Simulation summary

NbZnGa2 (P4/mmm, tetragonal)
functional: r²SCAN
wavelength (dip in reflectance): 490 nm
reflectance (dip in reflectance): 42 %

Mg2Zr3Au3 (P63/mcm, hexagonal)
functional: r²SCAN
width of hyperbolic range: 0.00 eV
mean interband ε2 from 800 to 2500 nm: 41